First-principles data

According to DD-PBE0 on HSE06 geometries, the C-Cl pair (C_Si–Cl_C) in 4H-CSi (4H polytype, charge +2, spin 1/2, on the hexagonal site of Si and the quasi-cubic site of C, about Cs symmetry, nucleus: Si with 4 C at 1.88 to 1.94 Å, 3.06 Å from the atom with the most spin, mean of 2 alike) (remark: the isotropic part lacks core polarization) has an isotropic hyperfine constant a(²⁹Si) of -31.2 MHz and an A_dip(²⁹Si) (A∥ = A_iso + 2A_dip) of -1.82 MHz.
According to r2SCAN on HSE06 geometries, the Ag-H pair (Ag_Si–Hᵢ) in c-Si (charge 0, spin 1, about C3v symmetry, nucleus: Si with 4 Si at 2.34 to 2.36 Å, 5.81 Å from the atom with the most spin, mean of 3 alike) (remark: not fully relaxed; the isotropic part lacks core polarization) has an isotropic hyperfine constant a(²⁹Si) of -4.19 MHz and an A_dip(²⁹Si) (A∥ = A_iso + 2A_dip) of -0.68 MHz.